First-principles data

[harmonic transition-state theory on rev-vdW-DF2] surface reaction CCO_ads → C2_ads + O_ads on single-crystal Mo(321) (remark: this method missed its lab check on barriers): base-10 logarithm of the forward reaction rate constant in s⁻¹ at 200 °C = 10.2, base-10 logarithm of the forward reaction rate constant in s⁻¹ at 300 °C = 10.7, base-10 logarithm of the forward reaction rate constant in s⁻¹ at 400 °C = 11.1, common logarithm of the rate constant of the back reaction in s⁻¹ per site, at 300 °C and unit coverages = -3.7
[harmonic transition-state theory on r2SCAN+rVV10//rev-vdW-DF2] step with initial state cyclo[C(CH)CH(O)CHCCCH]* and final state CHCCHCCCHCHO* on Ru (101̄1) (remark: the same calculation in rev-vdW-DF2 missed its lab check on barriers): base-10 logarithm of the forward reaction rate constant in s⁻¹ at 200 °C = 3.8, base-10 logarithm of the forward reaction rate constant in s⁻¹ at 300 °C = 5.5, base-10 logarithm of the forward reaction rate constant in s⁻¹ at 400 °C = 6.8, log10(k_−1/s⁻¹), reverse step, T = 300 °C = -2.7
[harmonic transition-state theory on RPBE//rev-vdW-DF2] the reaction CH3COH* → CH2COH* + H* on Rh(111): base-10 logarithm of the forward reaction rate constant in s⁻¹ at 200 °C = 5.1, base-10 logarithm of the forward reaction rate constant in s⁻¹ at 300 °C = 6.3, base-10 logarithm of the forward reaction rate constant in s⁻¹ at 400 °C = 7.1, common logarithm of the rate constant of the back reaction in s⁻¹ per site, at 300 °C and unit coverages = 7.9